DFT results

cubic iridium (Fm3̄m), randomly distributed Sb_Ir substitutional defects, N_defects/N_sites = 12.0/100 | r²SCAN on PBEsol geometries | density of states at the Fermi level: 0.85 states/(eV atom)
cubic nickel (Fm3̄m), freestanding (100) thin film (t = 1.73 nm), number of atomic layers N = 10 | r²SCAN on rescaled PBEsol geometries (remark: a lower magnetic state may have been missed) | density of states at the Fermi level: 1.24 states/(eV atom)
MoP (P-6m2), free-standing 3.02 nm thick (0001) film, 19 atomic layers, both faces Mo-terminated, with 5.5 H atoms/nm² adsorbed in an ordered layer on the top face | PBEsol + non-self-consistent spin-orbit coupling on rescaled r²SCAN geometries | density of states at the Fermi level (per atom of the conductor): 0.531 states/(eV atom)
NiAl (Pm-3m), randomly placed Pd atoms on Ni sites, 25.0 per 100 lattice sites, or 50% of the Ni sites | PBEsol | density of states at the Fermi level: 0.35 states/(eV atom)
cubic titanium(III) nitride (Fm3̄m), freestanding (100) thin film (t = 1.06 nm), slab of 5 atomic layers, ordered N adlayer (5.6 atoms/nm²) on the top surface | PBEsol on rescaled r²SCAN geometries | density of states at the Fermi level (per atom of the conductor): 0.380 states/(eV atom)
cubic copper (Fm3̄m), randomly distributed Sb_Cu substitutional defects, N_defects/N_sites = 2.9/100 | PBEsol | density of states at the Fermi level: 0.30 states/(eV atom)
cubic cobalt monoaluminide (Pm3̄m), random distribution of interstitial oxygen, 11.8 per 100 host sites, ferromagnetic initial configuration | LDA on PBEsol geometries (remark: the interstitials may not be on their most stable site; not fully relaxed) | density of states at the Fermi level: 0.53 states/(eV atom)
cubic platinum dialuminide (Fm3̄m), freestanding (110) thin film (t = 0.83 nm), number of atomic layers N = 4 | r2SCAN | density of states at the Fermi level: 0.397 states/(eV atom)
cubic trinickel aluminide (Pm3̄m), randomly distributed Ni_Al substitutional defects, defect concentration 23% on the Al sublattice, 5.8 per 100 sites overall, FM starting configuration | PBEsol (remark: any ferromagnetism of this host is weak, and may not be real) | density of states at the Fermi level: 1.1 states/(eV atom)
cubic molybdenum (Im3̄m), randomly distributed Rh_Mo substitutional defects, N_defects/N_sites = 12.0/100 | r²SCAN on PBEsol geometries | density of states at the Fermi level: 0.74 states/(eV atom)